First-principles data

WNi2Al in Fm-3m by PBEsol -> lowest Γ-point phonon frequency excluding acoustic modes (imaginary reported as negative) 152.4 cm^-1
La<sub>2</sub>ZnSiO<sub>6</sub> in P4/mmm by MACE-MPA-0+D3(BJ) (machine-learned potential) -> lowest Γ-point phonon frequency excluding acoustic modes (imaginary reported as negative) -132.4 cm^-1
Hf4Se7Te in Cm by optB88-vdW -> lowest Γ-point phonon frequency excluding acoustic modes (imaginary reported as negative) 58.25 cm^-1
Sc2InN3 in Immm, -2.4% biaxial strain in the (001) plane by PET-OMAD-S (machine-learned potential) -> lowest Γ-point phonon frequency excluding acoustic modes (imaginary reported as negative) 144.0 cm^-1
Ta<sub>5</sub>WN<sub>6</sub> in Pmm2 by PET-OMAD-S (machine-learned potential) -> lowest Γ-point phonon frequency excluding acoustic modes (imaginary reported as negative) 116.8 cm^-1
Ac<sub>2</sub>ZnSn in Fm-3m, -1% biaxial strain parallel to (001) by PBEsol -> lowest Γ-point phonon frequency excluding acoustic modes (imaginary reported as negative) 85.42 cm^-1
LaCuOS in P4/nmm, [110] axis strained uniaxially by -3% by PBEsol -> lowest Γ-point phonon frequency excluding acoustic modes (imaginary reported as negative) 65.59 cm^-1, orientationally averaged electronic relative permittivity ε<sub>r</sub>,∞ 7.614, isotropically averaged refractive index n(λ → ∞) 2.759
corundum-type Ga<sub>2</sub>O<sub>3</sub> by LDA -> lowest Γ-point phonon frequency excluding acoustic modes (imaginary reported as negative) 159.6 cm^-1
KCuH3 in I4/mcm, +1.5% biaxial strain in the (001) plane by PBE -> lowest Γ-point phonon frequency excluding acoustic modes (imaginary reported as negative) -235.9 cm^-1
CuAu-ordered In<sub>0.5</sub>Ga<sub>0.5</sub>Sb, [100], [001] shear strain component = +3.6% by MACE-MPA-0 (machine-learned potential) -> lowest Γ-point phonon frequency excluding acoustic modes (imaginary reported as negative) 49.20 cm^-1
YSc<sub>2</sub>N<sub>3</sub> in Immm by PBEsol -> lowest Γ-point phonon frequency excluding acoustic modes (imaginary reported as negative) 148.0 cm^-1
chalcopyrite CdGeAs2 in I-42d by LDA -> lowest Γ-point phonon frequency excluding acoustic modes (imaginary reported as negative) 44.33 cm^-1
Zr2Fe in I4/mcm by PET-OMat-S (machine-learned potential) -> lowest Γ-point phonon frequency excluding acoustic modes (imaginary reported as negative) 82.93 cm^-1
ordered Sn<sub>0.1</sub>Si<sub>0.4</sub>Ge<sub>0.5</sub> in Cm by PET-OMat-S (machine-learned potential) -> lowest Γ-point phonon frequency excluding acoustic modes (imaginary reported as negative) 56.85 cm^-1
ordered ZnS<sub>0.5</sub>Se<sub>0.5</sub> in P3m1 by MACE-MPA-0 (machine-learned potential) -> lowest Γ-point phonon frequency excluding acoustic modes (imaginary reported as negative) 62.98 cm^-1
Na<sub>2</sub>TeO<sub>4</sub> in Fddd by PBE -> lowest Γ-point phonon frequency excluding acoustic modes (imaginary reported as negative) 47.66 cm^-1, orientationally averaged electronic relative permittivity ε<sub>r</sub>,∞ 2.741, isotropically averaged refractive index n(λ → ∞) 1.656